{"compound": "alpha-Li2O", "system": "+4.5% strain along [001], no Poisson relaxation", "method": "BLYP", "energy difference ΔE with respect to the unstrained lattice [meV atom⁻¹]": 9.938, "σ_uniaxial (tensile > 0) [GPa]": 8.577}
{"compound": "HfSnO4", "space_group": "C2/c, monoclinic", "system": "ε_biax = +1.5% in the (100) plane", "method": "r2SCAN", "energy difference ΔE with respect to the unstrained lattice [meV atom⁻¹]": 6.494, "half-trace of the in-plane stress tensor (compression negative) [GPa]": 5.946}